Computed values

Measurements on ZnSe (F-43m) find a surface energy of 0.6 J/m² ((110) face, fracture energy, fracture experiments). DFT-HSE06 predicts that the (11-20) facet of ZnSe (R3m) (film 8.0 angstroms in thickness) has a specific surface energy of 0.3 J/m2.
vdW-DF3-opt1 gives the (10-11) facet of In2Ta3Se6 (R32) (film 10.1 angstroms in thickness) (remark: doubtful: it includes the strain energy of another functional's geometry) a specific surface energy of 1.1 J/m2.
DFT-PBEsol predicts that the (001) surface of TaRh (P4/nmm) (11.9 Å film) has a specific surface energy of 3.1 J/m2.
PBEsol+SOC predicts that the (110) facet of Ir2MnHf3 (P4/mmm) (film 4.6 angstroms in thickness) (remark: doubtful: it includes the strain energy of another functional's geometry) has a specific surface energy of 2.0 J/m2.
PET-OMAD-S (machine-learned potential) gives the (100) facet of Mo4W3Ta4 (C2/m) (film 14.3 angstroms in thickness) a specific surface energy of 3.2 J/m2.
DFT-HSE06 gives the (010) facet of PtRuO4 (P21/c) (film 9.0 angstroms in thickness) (remark: doubtful: it includes the strain energy of another functional's geometry) a specific surface energy of 2.1 J/m2.
DFT-r2SCAN predicts that the (110) facet of AuRu4Sc5 (P4/mmm) (film 9.1 angstroms in thickness) has a specific surface energy of 1.9 J/m2.
MACE-MPA-0 (machine-learned potential) gives the (010) facet of CuNiRu (Imm2) (film 7.2 angstroms in thickness) a specific surface energy of 2.0 J/m2.
PET-OMat-S (machine-learned potential) gives the (100) facet of UAsTe (P4/nmm) (film 4.1 angstroms in thickness) a specific surface energy of 0.6 J/m2.
PET-OMat-S (machine-learned potential) gives the (100) surface of FePd3Cu (Cmcm) (3.9 Å film) a specific surface energy of 1.6 J/m2.
HSE12 predicts that the (110) facet of MoV2Nb (P4/mmm) (film 4.3 angstroms in thickness) (remark: doubtful: it includes the strain energy of another functional's geometry) has a specific surface energy of 2.8 J/m2.
DFT-PBEsol predicts that the (010) facet of Au3Y2La3 (Immm) (film 8.0 angstroms in thickness) has a specific surface energy of 0.9 J/m2.
r2SCAN+SOC predicts that the (110) surface of Ti2MoAu (P4/mmm) (6.8 Å film) has a specific surface energy of 2.1 J/m2.
DFT-r2SCAN gives the (110) facet of PdMoTiZr (F-43m) (film 9.1 angstroms in thickness) a specific surface energy of 2.1 J/m2.
r2SCAN+SOC predicts that the (11-20) facet of AlLaSi2 (P-3m1) (film 8.3 angstroms in thickness) (remark: doubtful: it includes the strain energy of another functional's geometry) has a specific surface energy of 1.0 J/m2.
PET-OMAD-S (machine-learned potential) gives the (110) facet of AuSrAs (I41md) (film 6.2 angstroms in thickness) a specific surface energy of 0.6 J/m2.
DFT-PBEsol predicts that the (001) facet of LaLiGe2 (Pnma) (film 5.4 angstroms in thickness) has a specific surface energy of 1.0 J/m2.
vdW-DF predicts that the (100) facet of Ir2Hf2La (I4/mmm) (film 8.9 angstroms in thickness) (remark: doubtful: it includes the strain energy of another functional's geometry) has a specific surface energy of 1.8 J/m2.
DFT-r2SCAN gives the (110) facet of InAuHf (I4/mmm) (film 7.2 angstroms in thickness) a specific surface energy of 1.2 J/m2.
SevenNet-0 (machine-learned potential) predicts that the (110) facet of GaCuY2 (Fm-3m) (film 9.9 angstroms in thickness) has a specific surface energy of 0.8 J/m2.
DFT-HSE06 predicts that the (001) facet of AlMnSi (P4/nmm) (film 11.4 angstroms in thickness) (remark: doubtful: it includes the strain energy of another functional's geometry) has a specific surface energy of 1.3 J/m2.
DFT-HSE06 gives the (110) surface of Fe2PtPdNi2 (P4/mmm) (3.7 Å film) (remark: doubtful: it includes the strain energy of another functional's geometry) a specific surface energy of 1.7 J/m2.
DFT-HSE06 gives the (010) facet of CoZrGe (Pnma) (film 7.8 angstroms in thickness) (remark: doubtful: it includes the strain energy of another functional's geometry) a specific surface energy of 2.4 J/m2.
DFT-r2SCAN gives the (010) facet of HgCu2GeS3Se (Cm) (film 7.8 angstroms in thickness) a specific surface energy of 0.5 J/m2.